Computed values

SevenNet-l3i5 (machine-learned potential) gives neutral V(U) in uranium oxytelluride [P4/nmm, no. 129] (24-atom cell, μi = μi(pure element)) a formation enthalpy of 3.0 eV. HSE12 predicts that the AlP₃ (101̄1) surface [R3̄m, no. 166] (10.2 Å thick layer) has a calculated energy gap of 1.4 eV. r2SCAN predicts that Pb(Ge) (site 2 of 3) in Ca₂Pt₃NiGe₄ [C222, no. 21] (1-in-12 replacement) has a length of lattice vector a of 6.021 Å, a unit-cell parameter b of 6.017 Å, a lattice parameter c of 10.30 Å, a mean distance between the dopant and its 4 nearest neighbours of 2.735 Å and a volume change per atom of 2.280 %. PBEsol gives the BeCdHgS₃ (112̄0) surface [P3m1, no. 156] (7.8 Å thick layer) an electron affinity (EA) of 4.3 eV. r2SCAN gives a (100) film of Pt4In (about 9 Å thick ({310} on the underlying cubic axes)) a vacuum work function of 5.0 eV. PET-OMat-S (machine-learned potential) gives As(In) in indium sulphide [R3̄c, no. 167] (1-in-12 replacement) a substitution energy of 1.5 eV. r2SCAN predicts that Hf(Ba) in Ba₂CuO₃ [Immm, no. 71] (1-in-10 replacement) (remark: doubtful: two programs disagree under PBEsol) has a substitution energy of -2.4 eV. MACE-MPA-0 (machine-learned potential) predicts that SnGe₄Se₂Te₃ [R3m, no. 160] has a lowest zone-center optical phonon frequency (negative if imaginary) of 28.86 cm-1.